When ordered Sn<sub>0.5</sub>Ge<sub>0.2</sub>Si<sub>0.3</sub> (space group R3m) is calculated with r²SCAN, the lowest q = 0 optical phonon frequency ν<sub>opt</sub> (minus sign if imaginary) is 31.01 cm-1. In the lab, HfO2 (monoclinic, P21/c) shows a refractive index of 1.88 (film, at 630 nm, sputtered 120 min, 410 nm thick, spectrophotometry). In the lab, unstrained HfO2 (phase not stated) shows an electronic permittivity of 4 (from refractive index squared). When monoclinic HfO<sub>2</sub> (space group P2<sub>1</sub>/c) (+2.25% [001]/[010] shear strain) is calculated with r²SCAN, the lowest q = 0 optical phonon frequency ν<sub>opt</sub> (minus sign if imaginary) is 111.3 cm-1, the average high-frequency dielectric constant is 4.540 and the isotropically averaged refractive index n(λ → ∞) is 2.131. When Zn<sub>7</sub>S<sub>2</sub>Se<sub>2</sub>Te<sub>3</sub> (space group R3m) is calculated with Stillinger-Weber (force field), the lowest q = 0 optical phonon frequency ν<sub>opt</sub> (minus sign if imaginary) is 30.78 cm-1. We ran r²SCAN on the calcium scandium copper silicide CaScCu<sub>2</sub>Si<sub>2</sub> (space group P-3m1) (lattice fixed to that of CaScCu<sub>2</sub>Ge<sub>2</sub>) and found that its lowest q = 0 optical phonon frequency ν<sub>opt</sub> (minus sign if imaginary) is 82.81 cm-1. When the calcium niobium oxide Ca<sub>3</sub>NbO<sub>4</sub> (space group P2/c) is calculated with SevenNet-l3i5 (machine-learned potential), the lowest q = 0 optical phonon frequency ν<sub>opt</sub> (minus sign if imaginary) is -173.0 cm-1. When Cd<sub>5</sub>SSe<sub>2</sub>Te<sub>2</sub> (space group R3m) is calculated with r²SCAN, the lowest q = 0 optical phonon frequency ν<sub>opt</sub> (minus sign if imaginary) is 21.12 cm-1, the κ<sub>l</sub>,avg (300 K) is 4.011 W m⁻¹ K⁻¹, the κ<sub>lat</sub> ⊥ c at 300 K is 4.191 W m⁻¹ K⁻¹ and the direction-averaged lattice contribution to the thermal conductivity at 300 K with every element isotopically pure is 4.063 W m⁻¹ K⁻¹. When the Au-Ni-Ga compound Au<sub>2</sub>NiGa (space group P4/mmm) is calculated with PET-OMat-S (machine-learned potential), the lowest q = 0 optical phonon frequency ν<sub>opt</sub> (minus sign if imaginary) is 38.80 cm-1. We ran MACE-MPA-0 (machine-learned potential) on V2Ag3 (space group I4/mmm) and found that its lowest q = 0 optical phonon frequency ν<sub>opt</sub> (minus sign if imaginary) is 59.89 cm-1.